Simulation summary

formula; system; functional; remark; result
c-silicon; complex of an interstitial H atom and substitutional Pt, charge 0, spin 1/2, about Cs symmetry, nucleus: Pt with 1 H at 1.62 Å and 4 Si at 2.37 to 2.38 Å, part of the defect and with the most spin; HSE; "transition-metal guests' couplings missed their lab check; the orbital term is left out, and may be large"; axial component (A∥ − A_iso)/2 of the ¹⁹⁵Pt hyperfine tensor 270 MHz
perovskite SrTiO3/CaHfO3 (111) superlattice; 3 and 1 cation planes in turn, stress-free, space group R3, pseudocubic axes a ≤ b ≤ c; GGA-PBEsol; "not checked against measurements; omits the quantum motion that keeps real SrTiO3 non-polar"; "mean Ti polar displacement along the a axis 0.066 Å; mean polar off-centring of titanium along the b axis 0.066 Å; mean polar displacement Δ_Ti along c 0.067 Å"